When a neutral Ir vacancy in Ir2S3 (space group Pbcn) (Ir-rich) is calculated with r²SCAN, the E_f (unrelaxed) is 3.22 eV.